Simulation summary

r²SCAN+D3(BJ)-ATM predicts that Bi1 Ca2 O6 Ta1 (R-3) has an electron band mass of 0.85 mₑ.